Computed values

Within r2SCAN, Mn6Sn (space group C2/m, monoclinic) is found to have a highest magnetic moment on any atom of 3.86 μ_B, a μ_0M_s of 0.00 T, a Fermi-level spin polarization magnitude of 0.00 % and an energy gain of the FM state over the most stable alternative spin configuration of -146 meV per magnetic atom.

Pt3AgO (space group P2/m) was studied in r2SCAN, where its mean atomic volume equals 14.6 Å³ per atom.

Within r2SCAN, the (1 0 0) surface of B20 iron germanide is found to have a surface energy γ of 1.17 J m-2.

BaCaLaF7 (space group P21/c, monoclinic) (spin polarisation off) was studied in r2SCAN+U, where its mean atomic volume equals 15.3 Å³ per atom.